First-principles data

A neutral Te vacancy (site 3 of 9) in BiIn3Sb2Te9 (space group P1) (30-atom cell, from the pure elements) was studied in DFT-LDA (remark: doubtful: it includes the strain energy of another functional's geometry), where its formation energy equals 1.51 eV.
Tin incorporated on the vanadium sublattice in cubic V2MoIr (space group Fm-3m) (1/16 substitution) was studied in BEEF-vdW, where its density of states within about 0.4 eV of the Fermi level equals 1.141 states/eV per atom.
A 2D slab of rhombohedral CaPS3 (space group R-3) (thickness of 3 layers) was studied in HISS, where its ionization energy equals 7.94 eV.
Within r²SCAN, the (110) surface of RhCu4Zn5 (space group P4/mmm) (4.2 Å film) (remark: doubtful) is found to have a density of states within about 0.2 eV of the Fermi level of 0.422 states/eV per atom.
The (110) surface plane of tetragonal TaPtZn2 (space group P4mm) (film 4.0 angstroms in thickness) was studied in vdW-DF3-opt1 (remark: doubtful: it includes the strain energy of another functional's geometry), where its surface energy equals 1.92 J/m2.
Within GGA-PBEsol, Cd substituting for Al in HfRh4Zn2Al (space group P4/mmm) (1 in 4) is found to have a density of states within about 0.4 eV of the Fermi level of 0.275 states/eV per atom.
Within HSE, the (010) surface plane of orthorhombic Zr3TiVN5 (space group Imm2) (film 6.7 angstroms in thickness) (remark: not the ground state) is found to have a net magnetic moment of 0.29 μB/atom.
trigonal Ba6PtNi (space group P-31c) was studied in GGA-PBEsol, where its elastic constant C33 equals 32.01 GPa, its elastic constant C44 equals 8.95 GPa, its Poisson's ratio (Hill average) equals 0.250, its longitudinal speed of sound in a polycrystal equals 2.349 km/s, its transverse speed of sound in a polycrystal equals 1.356 km/s and its elastic Debye temperature equals 125.8 K.